Simulation summary

Crystal	Symmetry	Functional	Remark	Result
tetragonal Mg4CuSi	I422	r2SCAN	-	phonon-limited in-plane resistivity ρab at 300 K 13.68 uOhm cm; 300 K lattice-scattering resistivity along c 11.45 uOhm cm; electron-phonon coupling strength λ 0.361; mean free path of electrons at 300 K 11.87 nm
SnSi7	P3m1	PBEsol	without LO-TO splitting	highest phonon wavenumber at q = 0 (without LO–TO splitting) 483 cm^-1
trigonal Zn2Cd4SeTe5	P3m1	r2SCAN	without LO-TO splitting	highest phonon wavenumber at q = 0 (without LO–TO splitting) 216 cm^-1
orthorhombic Nb3PtN	Pmmm	optB86b-vdW	doubtful: it includes the strain energy of another functional's geometry	formation energy -0.68 eV atom⁻¹